First-principles data

| Crystal | System | Method | Remark | Activation free energy at 25 °C (largest rise from the reactants or any earlier minimum) [kJ mol⁻¹] | log10 of the reaction rate per bond in 1/s from the Eyring equation at 25 °C with 1 M etchant |
|---|---|---|---|---|---|
| aqueous-phase oxidation of the Ge-H bond in the Ge(GeH₃)₃-H cluster model of Ge by the HO₂⁻ anion | one-step oxidation, [etchant] = 1 M, 3 extra explicit H2O | PBE0-D3(BJ)/SMD//B3LYP-D4 | this method missed its lab check; ωB97M-V's barriers for Ge and SiGe are far above those from measured etch rates | 103.3 | -5.3 |